Ta3TiP4 (Pm-3m) | PET-OMat-S (machine-learned potential) | shear modulus (Hill average) 74.32 GPa | Young's modulus (Hill average) 194.9 GPa | elastic constant C11 383.6 GPa | elastic constant C12 66.42 GPa | elastic constant C44 42.28 GPa | Poisson's ratio (Hill average) 0.311
GdYSi4 (I-4m2), +3.38% shear strain between [001] and [100] | WC | density of states within about 0.2 eV of the Fermi level 0.471 states/eV per atom | spin polarisation near the Fermi level -13.93 % | largest spin moment on one atom 6.878 μB
gaspéite (nickel carbonate), biaxial ε_∥ = +0.5%, (0001) plane | GGA-PBE | net moment 0.0 μB/atom
W₂SSe₃ (#156) | GW (G0W0@PBE) | calculated smallest direct gap 1.776 eV
RbLiTa₂O₆ (#225), P = 2.5 GPa | GGA-PBEsol | Poisson's ratio (Hill average) 0.257 | longitudinal speed of sound in a polycrystal 7.238 km/s | transverse speed of sound in a polycrystal 4.139 km/s | elastic Debye temperature 590.3 K
MoGeSi (I4mm), -3% biaxial strain in the (001) plane | PET-OMAD-S (machine-learned potential) | energy relative to the unstrained cell 34.48 meV/atom | mean in-plane stress, positive in tension -13.78 GPa
BaAu₂ (#191) | TPSS (remark: doubtful) | density of states within about 0.2 eV of the Fermi level 0.288 states/eV per atom | mean Fermi velocity 7.348 10⁵ m/s
NbSnS₄ (#187) | rev-vdW-DF2 | energy of formation -0.7 eV/atom
PbSnHf₂O₆ (#123) | GGA-PBE (remark: doubtful) | hole mass (harmonic mean over directions) 0.458 m_e
Cd₂AsBr (#156) | PBEsol+D3(BJ) | energy of formation -0.2 eV/atom
Ti₄S₇Se (#160) | PET-OMAD-S (machine-learned potential) | energy of formation -1.3 eV/atom
W₂Mo₃ (#12), uniaxially strained by +1.5% along [100], zero transverse strain | GGA-PBEsol | density of states within about 0.2 eV of the Fermi level 0.552 states/eV per atom | energy relative to the unstrained cell 5.172 meV/atom | uniaxial stress, positive in tension 7.262 GPa
LaYPt4Si4 (Cmmm), +1% uniaxial strain along [100] | optB88-vdW | density of states within about 0.2 eV of the Fermi level 0.355 states/eV per atom
Sb2Se3, sheet | HSE06@PBE | calculated band gap 1.2 eV
OsMnO₄ (#65) | RPBE (remark: doubtful: it relaxed to a cell whose proportions differ from the given one's by over 8%) | volume 11 Å³/atom
Al₄SeS₃ (#164), P3̄m1 atomic arrangement with 17% mixed pairs | PBE+D3(BJ) | mean electron mass 0.55 m_e